Calculated properties

When a thin (001)-oriented layer of Sr2SbBr (film thickness ~10 Å, {100}-oriented with respect to the parent cubic axes) is calculated with HISS, the calculated VBM–CBM gap is 1.83 eV.

When a (010) slab of La2S3 (lanthanum sesquisulfide) in C2/m, no. 12 (6.3 Å slab) is calculated with HISS, the EA is 2.21 eV.

We ran PBEsol on the (110) surface of TiTa2 in I4/mmm (11.6 Å film) and found that its average DOS within approximately ±0.2 eV of the Fermi level is 1.627 states/eV per atom.

When SrNiGe2 in P2/m, no. 10 is calculated with HSE06, the average DOS within approximately ±0.4 eV of the Fermi level is 0.360 states/eV per atom.